the Sc5ZrIn4 (101) surface (P4/mmm) (9.7 Å thick) was studied in optB88-vdW (remark: doubtful: it includes the strain energy of another functional's geometry), where its E_surf equals 1.42 J/m2.

The (11-20) surface of Mn4AlC2As (P-6m2) (4.4 Å film) was studied in HISS (remark: doubtful: it includes the strain energy of another functional's geometry), where its E_surf equals 1.30 J/m2.

the ordered Na0.8Li0.2I (100) surface (Immm) (8.9 Å thick) was studied in BEEF-vdW (remark: doubtful: it includes the strain energy of another functional's geometry), where its E_surf equals 0.23 J/m2.

Within r²SCAN-L, the Ti2Al5 (100) surface (C2/m) (17.0 Å thick) (remark: doubtful: it includes the strain energy of another functional's geometry) is found to have an E_surf of 1.86 J/m2.

Within PBEsol, the Zr2Nb2C3 (001) surface (C2/m) (10.7 Å thick) is found to have an E_surf of 2.47 J/m2.

Within HSE06, the Ga2AlP3 (010) surface (Cc) (5.8 Å thick) is found to have an E_surf of 1.00 J/m2.

the LiSrP (11-20) surface (P-6m2) (8.5 Å thick) was studied in SevenNet-0 (machine-learned potential), where its E_surf equals 0.76 J/m2.

Within HSE06, the Sc3Sb2S (10-10) surface (P-3m1) (13.6 Å thick) (remark: doubtful: it includes the strain energy of another functional's geometry) is found to have an E_surf of 1.27 J/m2.

the MgAu2Sn (110) surface (Fm-3m) (4.8 Å thick) was studied in MACE-MPA-0 (machine-learned potential), where its E_surf equals 0.42 J/m2.

Within r2SCAN, the CsPb2F5 (100) surface (I4/mmm) (11.8 Å thick) (remark: doubtful: the cell's symmetry or starting geometry may have kept it from a lower structure) is found to have an E_surf of 0.28 J/m2.

the Bi2Se3 (100) surface (P2_1/m) (14.4 Å thick) was studied in r2SCAN, where its E_surf equals 0.12 J/m2.

Within HSE06, the Pd5In2Ge (100) surface (Pbam) (14.0 Å thick) (remark: doubtful: it includes the strain energy of another functional's geometry) is found to have an E_surf of 1.02 J/m2.

the LaTl5Te4 (010) surface (C2/m) (6.9 Å thick) was studied in PET-MAD-S 1.6 (machine-learned potential), where its E_surf equals 0.34 J/m2.

Within r²SCAN+D3(BJ), the (100) surface of Ir3Zn (I4/mmm) (3.8 Å film) is found to have an E_surf of 2.81 J/m2.

the YPd2Si (10-10) surface (P6_3/mmc) (11.0 Å thick) was studied in SCAN+rVV10 (remark: doubtful: it includes the strain energy of another functional's geometry), where its E_surf equals 1.98 J/m2.

the Hf3Ti2C2N3 (010) surface (Imm2) (6.7 Å thick) was studied in HSE12 (remark: doubtful: it includes the strain energy of another functional's geometry), where its E_surf equals 1.61 J/m2.

Within r2SCAN, the (100) surface of orthorhombic LuFeO3 (Pnma) (8.3 Å film) is found to have an E_surf of 1.36 J/m2.

Within vdW-DF-cx, the (11-20) surface of Sr2RhGa (R3m) (6.4 Å film) (remark: doubtful: it includes the strain energy of another functional's geometry) is found to have an E_surf of 0.93 J/m2.

the Ti2MoAl3 (100) surface (Cmmm) (6.1 Å thick) was studied in r2SCAN, where its E_surf equals 1.84 J/m2.

Within PBEsol, the SrZnCl4 (001) surface (I4_1/a) (10.7 Å thick) is found to have an E_surf of 0.21 J/m2.

Within PET-OMAD-S (machine-learned potential), the ScCuGe (10-10) surface (P-62m) (22.3 Å thick) is found to have an E_surf of 1.77 J/m2.

Within HSE06, the (100) surface of YZnNiGe2 (I-4m2) (4.0 Å film) (remark: doubtful: it includes the strain energy of another functional's geometry) is found to have an E_surf of 1.30 J/m2.

Within LDA, the NbMnCoGa (110) surface (F-43m) (4.2 Å thick) (remark: doubtful: it includes the strain energy of another functional's geometry) is found to have an E_surf of 2.57 J/m2.

Within PBEsol, the YRuSn3 (100) surface (I4mm) (7.0 Å thick) (remark: doubtful: the cell's symmetry or starting geometry may have kept it from a lower structure) is found to have an E_surf of 0.96 J/m2.